DFT results

crystal; case; method; remark; result
clean TiN(100) surface; "reaction RuO4 → RuO4* (between the inhibitors) at a full inhibitor layer of 1-hexyne (bound by BuCCH → C6H9* + ½ H2; 5.6 per nm²), 1.78 nm² of surface per supercell"; rev-vdW-DF2//r²SCAN+rVV10; "not checked against measurements; other bonds change too; the inhibitors move aside, over an unknown barrier"; reaction energy (from the separated reactants to the adsorbed products) -4.67 eV
amorphous Al2O3 with 7.2 OH per nm², carrying the product of O-H* + Ru(acac)2(CO)2 → O-Ru(acac)(CO)2* + Hacac; reaction Ru(acac)(CO)2* + H2 → RuH(CO)2* + Hacac, 2.22 nm² of surface per supercell; rev-vdW-DF2//r²SCAN+rVV10; "not checked against measurements; one patch of a glass that a learned potential made; the slab has a lower form"; "activation barrier (from the adsorbed state) 0.92 eV; transition-state energy (relative to the separated reactants) 0.27 eV; reaction energy (from the separated reactants to the adsorbed products) -0.52 eV; reaction energy (from the separated reactants to the separated products) 0.33 eV; reaction energy (from the separated reactants to the separated products, with the surface annealed) 0.18 eV; desorption energy of the gaseous product 0.85 eV"
bare W(110); "reaction MoCl5 → MoCl5* (between the inhibitors) at a full inhibitor layer of pinacolborane (bound by HBpin → BC6H12O2* + ½ H2; 2.7 per nm²), 1.48 nm² cell"; r²SCAN+rVV10; "not checked against measurements; the inhibitors move aside, over an unknown barrier; the top may be a constrained point on the way into the layer"; transition-state energy (relative to the separated reactants) -1.15 eV
amorphous HfO2 surface bearing 6.7 OH groups per nm²; "tetraisopropoxohafnium adsorbed on a full inhibitor layer of (dimethylamino)trimethylsilane (bound by SiMe3(NMe2) + H* → SiC3H9* + C2H7N; 2.5 per nm²), less one molecule per cell,, 1.19 nm² of surface per supercell"; r²SCAN+rVV10; "not checked against measurements; one patch of a glass that a learned potential made"; molecular adsorption energy (negative if bound) -1.24 eV
amorphous SiO2 surface bearing 4.1 OH groups per nm²; "reaction O-H* + CoCp(CO)2 → O-Co(CO)2* + CpH (CoCp(CO)2 = dicarbonyl(cyclopentadienyl)cobalt) at a full inhibitor layer of bis(dimethylamino)dimethylsilane (bound by SiMe2(NMe2)2 + H* → SiC4H12N* + C2H7N; 2.1 per nm²), 1.45 nm² slab cell, gas phase at 10 Pa"; transition-state theory on r²SCAN+rVV10; "not checked against measurements; one patch of a glass that a learned potential made; the slab has a lower form; with estimated vibrations"; "log10 of the prefactor of the reaction from the adsorbed state in s⁻¹ (250 °C) 12.8; log10 of the rate constant of the reaction from the adsorbed state in s⁻¹ (250 °C) -8.3"
amorphous MoO3 with 4.1 OH/nm² (model of the native oxide on Mo); "reaction [C4H9O3P]H* + Ru(EtCp)2 → [C4H9O3P]Ru(EtCp)* + EtCpH (Ru(EtCp)2 = bis(ethylcyclopentadienyl)ruthenium) at a full inhibitor layer of butylphosphonic acid (bound by BuPO3H2 + OH* → PC4H10O3* + H2O; 3.4 per nm²), 1.46 nm² of surface per supercell"; rev-vdW-DF2//r²SCAN+rVV10; "not checked against measurements; its electronic state is in doubt; may be too low, as electrons probably enter the slab's coarsely sampled conduction band; one patch of a glass that a learned potential made"; "transition-state energy (relative to the separated reactants) 1.72 eV; activation barrier (from the adsorbed state) 2.44 eV; reaction energy (from the separated reactants to the separated products) 2.13 eV"
a-Si3N4 surface bearing 4.3 NH2 groups and 4.3 NH groups per nm²; "reaction [C5H7O2]* + Ru(cymene)(chd) → [C5H7O2]Ru(cymene)* + chd (Ru(cymene)(chd) = (1,3-cyclohexadiene)(p-cymene)ruthenium) at a full inhibitor layer of acetylacetone (enol) (bound by Hacac + NH2* → C5H7O2* + NH3; 3.4 per nm²), 1.16 nm² slab cell, gas phase at 10 Pa"; transition-state theory on optB88-vdW//r²SCAN+rVV10; "not checked against measurements; its edge-sharing tetrahedra may be unusually reactive; no saddle was found; one patch of a glass that a learned potential made; the products lie above the transition state; the slab has a lower form; with estimated vibrations"; log10 of the reaction probability per collision (250 °C) -20.1
clean ruthenium (0001) surface; "reaction Ru(tmm)(CO)3 → Ru(tmm)(CO)2* + CO* (Ru(tmm)(CO)3 = tricarbonyl(trimethylenemethane)ruthenium) at a full inhibitor layer of butyltrihydroxysilane (bound by Si(nBu)(OH)3 → SiC4H11O3* + ½ H2; 5.1 per nm²), 1.57 nm² slab cell, gas phase at 10 Pa"; transition-state theory on rev-vdW-DF2//r²SCAN+rVV10; "not checked against measurements; a structure isn't fully relaxed; from a constrained structure, not a true saddle; the inhibitors move aside, over an unknown barrier; with estimated vibrations"; log10 of the rate constant of the reaction from the adsorbed state in s⁻¹ (250 °C) -43.9
bare c-TaN(100) (distorted); "pentakis(dimethylamido)tantalum adsorbed on a full inhibitor layer of acetic acid (bound by AcOH → C2H3O2* + ½ H2; 5.2 per nm²), less one molecule per cell,, 1.54 nm² of surface per supercell"; transition-state theory on r²SCAN+rVV10; "not checked against measurements; the ideal slab's distortion is peculiar to this cell; with estimated vibrations"; "Arrhenius activation energy of molecular desorption (250 °C) 1.10 eV; log10 of the prefactor of molecular desorption in s⁻¹ (250 °C) 19.6; log10 of the rate constant of molecular desorption in s⁻¹ (150 °C) 6.6; log10 of the rate constant of molecular desorption in s⁻¹ (250 °C) 9.1; log10 of the rate constant of molecular desorption in s⁻¹ (350 °C) 10.8"
model of the native oxide film on cobalt, wurtzite CoO(0001) with bridging OH at a surface density of 5.7 nm⁻²; bis(acetylacetonato)dicarbonylruthenium adsorbed, 1.40 nm² slab cell, gas phase at 10 Pa; transition-state theory on HSE06-D3(BJ)//r²SCAN+rVV10; "not checked against measurements; a lower, reacted state exists"; log10 of the equilibrium fractional coverage by the intact molecule, ignoring reactions (250 °C) -5.7
clean copper (111) surface; "reaction [C2H4S2]H* + HfCl4 → [C2H4S2]HfCl3* + HCl at a full inhibitor layer of 1,2-ethanedithiol (bound by ethanedithiol → C2H5S2* + ½ H2; 6.1 per nm²), 1.48 nm² slab cell, gas phase at 10 Pa"; transition-state theory on r²SCAN+rVV10; "not checked against measurements; the separated products may be too high; with estimated vibrations"; "Arrhenius activation energy of desorption of the gaseous product (250 °C) 0.33 eV; log10 of the prefactor of desorption of the gaseous product in s⁻¹ (250 °C) 14.8; log10 of the rate constant of desorption of the gaseous product in s⁻¹ (250 °C) 11.6"
amorphous RuO2 film on Ru(0001) bearing 3.8 OH/nm² (model of the native oxide on Ru); reaction O-H* + MoO2Br2 → O-MoO2Br* + HBr, 1.57 nm² of surface per supercell; RPBE//r²SCAN+rVV10; "r2SCAN+rVV10 missed its lab check on barriers; includes a change of the surface's moments; its electronic state is in doubt; one patch of a glass that a learned potential made; the adsorbed molecule has a nearly broken bond"; activation barrier (from the adsorbed state) 0.90 eV
clean molybdenum (110) surface; "reaction Ta(NtBu)(NMe2)3 → Ta(NtBu)(NMe2)2* + NMe2* (Ta(NtBu)(NMe2)3 = (tert-butylimido)tris(dimethylamido)tantalum) at a full inhibitor layer of aniline (bound by aniline → C6H6N* + ½ H2; 2.6 per nm²), less one molecule per cell,, 1.54 nm² of surface per supercell"; optB88-vdW//r²SCAN+rVV10; not checked against measurements; reaction energy (from the separated reactants to the adsorbed products) -1.63 eV
amorphous WO3 with 4.1 OH per nm² (a model of tungsten's native oxide), carrying the product of O-H* + Mo(NMe2)4 → O-Mo(NMe2)3* + HNMe2; H2 adsorbed, 1.46 nm² of surface per supercell; transition-state theory on rev-vdW-DF2//r²SCAN+rVV10; "not checked against measurements; one patch of a glass that a learned potential made; the precursor's own reaction is doubtful"; "log10 of the rate constant of molecular desorption in s⁻¹ (150 °C) 12.8; log10 of the rate constant of molecular desorption in s⁻¹ (250 °C) 12.8; log10 of the rate constant of molecular desorption in s⁻¹ (350 °C) 12.7; log10 of the rate constant of molecular desorption in s⁻¹ (450 °C) 12.7"